DFT results

According to rev-vdW-DF2, CH3CH(ads) → CH3(ads) + CH(ads) on mixed-terminated (Si/Ti) Ti5Si3(0001) (remark: the program warned about an electronic state) has a d(C–C) at the saddle point for the bond being cleaved of 2.20 Å, a ν_imag of the transition state (magnitude, slab frozen) of 386 cm-1 and a ZPE(TS) − ZPE(reactant state) of -0.14 eV.
At the ωB97M-V/SMD//B3LYP-D4 with 12 explicit outer waters level, the binding of the C5H10NO2S⁻ anion to [Cu(H2O)6]²⁺ yielding [Cu(C5H10NO2S)(H2O)3]⁺ + 3 H2O in water (ligand, in any protonation state: L-methioninate) (remark: this method missed its lab check; the method's mean absolute error on like measurements is 2.5 log units) shows a log K for binding at 25 °C of 12.3 and a standard-state reaction Gibbs free energy (25 °C) of -69.9 kJ/mol.
At the HSE06 level, a carbon antisite on the silicon site paired with a vanadium atom occupying a silicon lattice site in 4H-SiC (ground-state configuration in each charge state) (remark: not checked against measurements) shows a ΔE^f (q = -1, EF = Ev, hydrostatic, ΔV/V0 = -1.5%) of -94 meV, a ΔE^f (q = -1, EF = Ev, hydrostatic, ΔV/V0 = +1.5%) of 88 meV, a ΔE_form (-2% biaxial strain, (001) plane, q = -1, EF at VBM) of -258 meV, a ΔE_form (+2% biaxial strain, (001) plane, q = -1, EF at VBM) of 10 meV, a ΔE_form (-1% strain, uniaxial stress ∥ [100], q = -1, EF at VBM, most stable orientation) of -117 meV and a ΔE_form (+1% strain, uniaxial stress ∥ [100], q = -1, EF at VBM, most stable orientation) of -40 meV.
At the PBEsol on HSE06 geometries level, Re_Ti in tetragonal SrTiO3 (I4/mcm, #140) (charge +1, spin 1, about C1 symmetry, nucleus: O with 1 Re at 1.91 Å, 1 Ti at 2.07 Å and 2 Sr at 2.71 to 2.72 Å, 1.91 Å from the atom with the most spin, mean of 2 alike) (remark: some of the distortion may be the host's own) shows a ¹⁷O Fermi contact term of 0.23 MHz, a ¹⁷O anisotropic HFCC A_aniso (A∥ = A_iso + 2A_aniso) of -5.67 MHz and a local spin population from Voronoi analysis of 0.075 electrons.
According to r²SCAN, an H atom (neighbours Zn at 1.75 Å (which has 4 O), Ga at 1.80 Å (4 O), In at 2.40 Å (4 O); nearest O at 2.52 and 2.55 Å) at an O vacancy with one H 3.5 Å away (charge 0; as H on metal; the missing O was bonded to 2 In, 1 Ga and 1 Zn; the metals nearest to the vacant site are Zn at 1.9 Å, In at 1.9 Å, Zn at 2.7 Å, In at 2.7 Å and In at 3.5 Å) in amorphous 4:1:1 indium-gallium-zinc oxide (remark: a learned potential made the glass; it may ionize in a larger cell; this form is never the stable one in HSE06) has a local s spin magnetization inside the PAW sphere of 0.010 electrons.
At the DD-RSH-CAM level, Bi on Ge's site in rutile GeO2 (P42/mnm) (remark: spin-orbit coupling matters here, and is left out; a charge may not be stable; the host's gap may be too wide; this method missed its lab check) shows a (+/0) donor level above the valence band of 3.85 eV, a (+/0) donor level below the conduction band of 1.34 eV, a (0/−) acceptor level above the valence band of 3.96 eV and a (0/−) acceptor level below the conduction band of 1.23 eV.
At the ωB97M-V//ωB97X-D3(BJ) level, gaseous BMe2Ph (name: dimethyl(phenyl)borane) shows a ΔE_relax (cation, neutral geometry → cation geometry) of -0.36 eV.
According to HSE06, the (O_N + O_N) complex in h-BN (P63/mmc, #194) (at the measured lattice, charge -1, spin 1/2, about C1 symmetry, nucleus: N with 3 B at 1.40 to 1.45 Å, 2.39 Å from the atom with the most spin) has an a_iso(¹⁴N) of 0.88 MHz, a nitrogen-14 anisotropic hyperfine parameter (A∥ − a)/2 of 1.34 MHz, a local spin population from Voronoi analysis of 0.024 electrons and a Np↑ − Np↓ in the atom's PAW sphere of 0.008 electrons.
According to r2SCAN with semicore states, an O atom (bonded to 1 Ga and 2 Zn at 1.83 to 1.95 Å) in gallium zinc oxide (amorphous, 1 Ga per 1 Zn) (defect-free quenched configuration #3) (remark: such values missed their lab check; a learned potential made the glass) has a C_Q(¹⁷O) of 5.85 MHz.
According to HSE06, V_Ga near the interface of pseudomorphic Al0.25Ga0.75N on GaN(0001) (distance 4.2 Å into the Al0.25Ga0.75N from interface 1, Ga-face GaN(0001) against Al0.25Ga0.75N, site coordinated by 4 N) (remark: one site in one model; a metastable level; the defect moves or rebonds away from this site; not converged with the cell's size; this method missed its lab check) has a (+3/+2) charge transition level above the VBM of GaN of 1.06 eV, an Ec − E(+3/+2), GaN of 2.15 eV, a (+3/+2) charge transition level above the VBM of Al0.25Ga0.75N of 1.23 eV and an Ec − E(+3/+2), Al0.25Ga0.75N of 2.48 eV.
According to HSE06 on r2SCAN geometries, an O atom (bonded to 2 In and 1 Ga; to 3 In and 1 Ga without the defect; 2.68 Å from the defect) at an O vacancy holding two H (charge +2; as one H on metal and a hydroxyl; the missing O was bonded to 1 In, 2 Ga and 1 Zn; nearest metals Ga at 1.7 Å, Zn at 2.0 Å, In at 2.2 Å, Ga at 2.9 Å and In at 3.8 Å) in amorphous 2:1:1 indium-gallium-zinc oxide (remark: such values missed their lab check; a learned potential made the glass) has a C_Q(¹⁷O) of 4.77 MHz.
According to RPBE//r2SCAN+rVV10, the ligand transfer Cl* + H(Me2amd) → Me2amd* + HCl (Me2amd = N,N'-dimethylacetamidinate), which hands Me2amd to a top Ga atom (originally bonded to 3 N and 2 Cl) on GaN(0001), with three Cl for every four top Ga atoms (1.05 nm² cell) (remark: r2SCAN+rVV10 missed its lab check on barriers; a higher saddle may lie on the way; a lower path may exist; the polar slab has an unscreened field; the saddle may be that of another motion) has an Ea from the adsorbed state of 3.46 eV, an ETS relative to the separated reactants of 3.69 eV and an Ea,rev (from an intermediate) of 0.37 eV.